* gaseous SiCl2(OEt), name: dichloro(ethoxo)silicon: binary-encounter-Bethe (BEB) theory on Hartree-Fock orbitals with an ωB97M-V threshold (remark: this method missed its lab check) peak total electron-impact ionisation cross-section 15.1 Å²
* gaseous SiH3(vinyl), name: vinylsilane: binary-encounter-Bethe (BEB) theory on Hartree-Fock orbitals with an ωB97M-V threshold (remark: this method missed its lab check) peak total electron-impact ionisation cross-section 8.97 Å²
* gaseous SiMe3(OtBu), name: (tert-butoxy)trimethylsilane: binary-encounter-Bethe (BEB) theory on G0W0 levels//ωB97X-D3(BJ) (remark: this method missed its lab check) peak total electron-impact ionisation cross-section 26.3 Å²
* gaseous GeBrI, name: bromoiodogermylene: binary-encounter-Bethe (BEB) theory on G0W0 levels//ωB97X-D3(BJ) (remark: this method missed its lab check) peak total electron-impact ionisation cross-section 14.0 Å²
* gaseous Rh(PMe3), name: (trimethylphosphine)rhodium: binary-encounter-Bethe (BEB) theory on G0W0 levels//ωB97X-D3(BJ) (remark: not checked against measurements) peak total electron-impact ionisation cross-section 23.5 Å², energy of the electron-impact ionisation cross-section maximum 66 eV
* gaseous PbF4, name: lead tetrafluoride: binary-encounter-Bethe (BEB) theory on Hartree-Fock orbitals with an ωB97M-V threshold (remark: this method missed its lab check; too low, as an outer core shell is left out) peak total electron-impact ionisation cross-section 6.74 Å²
* gaseous CFCl2I, name: dichlorofluoroiodomethane: binary-encounter-Bethe (BEB) theory on G0W0 levels//ωB97X-D3(BJ) (remark: this method missed its lab check) peak total electron-impact ionisation cross-section 14.3 Å²
* gaseous Mo(iPrCp)2H, name: hydridobis(isopropylcyclopentadienyl)molybdenum: binary-encounter-Bethe (BEB) theory on G0W0 levels//ωB97X-D3(BJ) (remark: not checked against measurements) peak total electron-impact ionisation cross-section 50.5 Å², energy of the electron-impact ionisation cross-section maximum 69 eV
* gaseous CBrI, name: bromoiodomethylene: binary-encounter-Bethe (BEB) theory on Hartree-Fock orbitals with an ωB97M-V threshold (remark: this method missed its lab check) peak total electron-impact ionisation cross-section 10.8 Å²
* gaseous ScI2, name: scandium diiodide: binary-encounter-Bethe (BEB) theory on G0W0 levels//ωB97X-D3(BJ) (remark: not checked against measurements) peak total electron-impact ionisation cross-section 15.8 Å², energy of the electron-impact ionisation cross-section maximum 52 eV
* gaseous SnCl4(thf), name: tetrachloro(tetrahydrofuran)tin: binary-encounter-Bethe (BEB) theory on G0W0 levels//ωB97X-D3(BJ) (remark: this method missed its lab check) peak total electron-impact ionisation cross-section 29.2 Å²
* gaseous TaCl3(OMe), name: trichloro(methoxo)tantalum: binary-encounter-Bethe (BEB) theory on G0W0 levels//ωB97X-D3(BJ) (remark: not checked against measurements) peak total electron-impact ionisation cross-section 19.7 Å², energy of the electron-impact ionisation cross-section maximum 72 eV